Compound; Space group; Case; Theory; Result
Ta3Nb4Rh; P4/mmm; (110) surface, 6.9 Å film; r2SCAN; "mean NN distance 2.738 Å; z_max − z_min of the slab's atomic positions 4.695 Å; shortest interatomic distance d_min 2.574 Å"
CaY2Te3; -; (010) film, about 9 Å thick, with Sr for the outermost Ca; PBEsol; "mean NN distance 2.991 Å; thickness between the outermost atoms 6.636 Å; shortest interatomic distance between a substituted site and the remainder of the film 3.123 Å"
Ge3N4; -; (0001) film, ~8 Å thick, outermost N replaced by As; PBEsol; "mean NN distance 1.847 Å; thickness between the outermost atoms 8.947 Å; shortest interatomic distance between a substituted site and the remainder of the film 2.461 Å"
Ru2CoNiGe4; Cm; (010) surface, 9.3 Å film; r2SCAN; "mean NN distance 2.358 Å; z_max − z_min of the slab's atomic positions 7.984 Å; shortest interatomic distance d_min 2.259 Å"
CdZnO2(010) surface; Cmc21; film 12.6 angstroms in thickness; HSE06; "mean NN distance 2.006 Å; z_max − z_min of the slab's atomic positions 11.22 Å; shortest interatomic distance d_min 1.929 Å"
Mg2SeTe(110) surface; I-42d; film 4.4 angstroms in thickness; HSE06; "mean NN distance 2.551 Å; z_max − z_min of the slab's atomic positions 2.884 Å; shortest interatomic distance d_min 2.496 Å"
Rh8Cu; I4/mmm; (110) surface, 11.3 Å film; r2SCAN; "mean NN distance 2.614 Å; z_max − z_min of the slab's atomic positions 9.291 Å; shortest interatomic distance d_min 2.582 Å"
YPtNi(10-10) surface; P-62m; film 17.6 angstroms in thickness; r2SCAN; "mean NN distance 2.605 Å; z_max − z_min of the slab's atomic positions 16.30 Å; shortest interatomic distance d_min 2.554 Å"
HfNb2CN2(110) surface; I4mm; film 11.1 angstroms in thickness; r2SCAN; "mean NN distance 2.164 Å; z_max − z_min of the slab's atomic positions 9.279 Å; shortest interatomic distance d_min 2.103 Å"
Ir2CoZn; R3m; (11-20) surface, 5.4 Å film; PBEsol; "mean NN distance 2.464 Å; z_max − z_min of the slab's atomic positions 4.278 Å; shortest interatomic distance d_min 2.411 Å"
Cs3Rb2CuSb2(11-20) surface; R-3m; film 12.5 angstroms in thickness; HSE06; "mean NN distance 3.222 Å; z_max − z_min of the slab's atomic positions 10.27 Å; shortest interatomic distance d_min 2.520 Å"
Mg6ZnIn2; P-62m; (10-10) surface, 14.0 Å film; r2SCAN; "mean NN distance 2.884 Å; z_max − z_min of the slab's atomic positions 12.04 Å; shortest interatomic distance d_min 2.757 Å"